Within SevenNet-l3i5 (machine-learned potential), SnCd3SSe3 (R3m) (at 1 GPa) is found to have a lowest zone-center optical phonon frequency (negative if imaginary) of 40.11 cm^-1.
Within DFT (PBEsol), CsCdBiCl6 (P312, trigonal) is found to have a lowest zone-center optical phonon frequency (negative if imaginary) of 30.29 cm^-1, a mean electronic dielectric constant ε_∞ of 3.023, a long-wavelength index of refraction (isotropic average) of 1.739 and an optical anisotropy Δn (n_e − n_o) of -0.161.
SiTeS4 (P2/m, monoclinic) was studied in r2SCAN+D3(BJ), where its lowest zone-center optical phonon frequency (negative if imaginary) equals 112.9 cm^-1.
YPb2SbO6 (C2/m, monoclinic) (+4.5% shear strain between [001] and [010]) was studied in r2SCAN meta-GGA, where its lowest zone-center optical phonon frequency (negative if imaginary) equals -51.41 cm^-1.
Within r2SCAN meta-GGA, Hf4N (Pm-3m, cubic) (-0.75% uniaxial strain along [001]) is found to have a lowest zone-center optical phonon frequency (negative if imaginary) of 106.7 cm^-1.
Within DFT (PBEsol), CaLuS2 (R-3m, rhombohedral) is found to have a lowest zone-center optical phonon frequency (negative if imaginary) of 149.1 cm^-1, a basal-plane ρ_e-ph at 300 K of 16.16 μΩ cm, a c-axis electron-phonon resistivity at 300 K of 21.39 μΩ cm, an EPC constant λ of 0.315 and a conduction-electron mean free path at 300 K of 9.204 nm.
Within r2SCAN meta-GGA, Cs2AuAs (Cmcm, orthorhombic) is found to have a lowest zone-center optical phonon frequency (negative if imaginary) of 31.33 cm^-1.
Within PBEsol+D4, KInO2 (R-3m) (on the lattice of KLuO2) is found to have a lowest zone-center optical phonon frequency (negative if imaginary) of 105.1 cm^-1, a mean electronic dielectric constant ε_∞ of 4.010, a long-wavelength index of refraction (isotropic average) of 2.002 and an optical anisotropy Δn (n_e − n_o) of -0.207.
As2O3 (arsenic trioxide) (P31c, trigonal) (at 10 GPa) was studied in r2SCAN meta-GGA, where its lowest zone-center optical phonon frequency (negative if imaginary) equals 83.83 cm^-1, its mean electronic dielectric constant ε_∞ equals 5.221 and its long-wavelength index of refraction (isotropic average) equals 2.285. When As2O3 (claudetite) at ambient pressure is measured, the refractive index is 1.92 (at 589 nm, anisotropic crystal).
FeSi-type RuSi (P213) (+1.5% uniaxial strain along [001]) was studied in HSE06 hybrid DFT, where its lowest zone-center optical phonon frequency (negative if imaginary) equals 176.7 cm^-1.
YInSe2 (R3m) was studied in PET-OMat-S (machine-learned potential), where its lowest zone-center optical phonon frequency (negative if imaginary) equals 42.98 cm^-1.
Within DFT (PBEsol), chalcopyrite CuGaSe2 (I-42d) (at 4 GPa) is found to have a lowest zone-center optical phonon frequency (negative if imaginary) of 56.33 cm^-1, an orientation-averaged phonon thermal conductivity at 300 K of 10.49 W m⁻¹ K⁻¹, a 300 K lattice thermal conductivity (LTC) transverse to the c axis of 10.36 W m⁻¹ K⁻¹, a lattice contribution to the c-axis thermal conductivity at 300 K of 10.76 W m⁻¹ K⁻¹ and a mean phonon thermal conductivity κ_ph at 300 K, excluding phonon-isotope scattering of 10.66 W m⁻¹ K⁻¹.